Formula, Symmetry, Functional, Result
Co2SrAsP, "I4mm, tetragonal", r2SCAN meta-GGA, phosphorus 3p occupation number per atom 4.0; DOS-weighted average of E − E_F over occupied P 3p states -4.41 eV
C10H10N2O6, "P21/c, monoclinic", r2SCAN+rVV10, nitrogen 2p occupation number per atom 3.6; DOS-weighted average of E − E_VBM over occupied N 2p states -5.65 eV
KAlTe2, I4/mcm, r2SCAN+rVV10, potassium 3p occupation number per atom 6.0; DOS-weighted average of E − E_VBM over occupied K 3p states -13.84 eV; aluminum 3p occupation number per atom 1.8; tellurium 5s occupation number per atom 1.7; DOS-weighted average of E − E_VBM over occupied Te 5s states -10.30 eV; tellurium 5p occupation number per atom 4.7
NiNbB, "C2/m, monoclinic", r2SCAN meta-GGA, niobium 4d occupation number per atom 4.2; DOS-weighted average of E − E_F over occupied Nb 4d states -2.85 eV; nickel 3d occupation number per atom 8.7; DOS-weighted average of E − E_F over occupied Ni 3d states -2.37 eV; boron 2p occupation number per atom 2.6; DOS-weighted average of E − E_F over occupied B 2p states -3.90 eV
Pa2BaF11, "Ibam, orthorhombic", r2SCAN meta-GGA, fluorine 2p occupation number per atom 5.4; DOS-weighted average of E − E_F over occupied F 2p states -6.12 eV
CsTcBr6, C2/m, r2SCAN+rVV10, cesium 5p occupation number per atom 6.0; DOS-weighted average of E − E_F over occupied Cs 5p states -6.86 eV; technetium 4d occupation number per atom 5.3; DOS-weighted average of E − E_F over occupied Tc 4d states -2.93 eV; bromine 4p occupation number per atom 5.3; DOS-weighted average of E − E_F over occupied Br 4p states -1.79 eV
MgPbRb2F6, "Fm-3m, cubic", r2SCAN meta-GGA, fluorine 2p occupation number per atom 5.8; DOS-weighted average of E − E_VBM over occupied F 2p states -2.52 eV
UNa2RbBr6, "R3, rhombohedral", r2SCAN+U, rubidium 4p occupation number per atom 6.0; DOS-weighted average of E − E_VBM over occupied Rb 4p states -11.21 eV; uranium 6d occupation number per atom 1.7; uranium 5f occupation number per atom 3.2; DOS-weighted average of E − E_VBM over occupied U 5f states -0.07 eV; bromine 4p occupation number per atom 5.5
Mn4FeCo10Ga5, R-3m, r2SCAN meta-GGA, manganese 3d occupation number per atom 5.7; DOS-weighted average of E − E_F over occupied Mn 3d states -2.24 eV; iron 3d occupation number per atom 6.6; DOS-weighted average of E − E_F over occupied Fe 3d states -2.96 eV; cobalt 3d occupation number per atom 7.9; DOS-weighted average of E − E_F over occupied Co 3d states -1.79 eV
Ac3YRb4Se8, "R-3m, rhombohedral", r2SCAN+rVV10, rubidium 4p occupation number per atom 6.0; DOS-weighted average of E − E_VBM over occupied Rb 4p states -10.07 eV; yttrium 4d occupation number per atom 1.6; actinium 6d occupation number per atom 1.8; actinium 5f occupation number per atom 0.5; DOS-weighted average of E − E_VBM over occupied Ac 5f states -1.90 eV
Ga6In2Mg, "P6/mmm, hexagonal", r2SCAN meta-GGA, indium 5s occupation number per atom 1.1; DOS-weighted average of E − E_F over occupied In 5s states -5.18 eV; indium 5p occupation number per atom 1.8; DOS-weighted average of E − E_F over occupied In 5p states -3.92 eV; gallium 4s occupation number per atom 1.3; DOS-weighted average of E − E_F over occupied Ga 4s states -5.57 eV
C10H11Br2CuNO5S, P-1, r2SCAN+rVV10, carbon 2p occupation number per atom 2.7; DOS-weighted average of E − E_VBM over occupied C 2p states -5.65 eV; oxygen 2p occupation number per atom 4.8; DOS-weighted average of E − E_VBM over occupied O 2p states -4.32 eV; sulfur 3p occupation number per atom 1.4; DOS-weighted average of E − E_VBM over occupied S 3p states -7.32 eV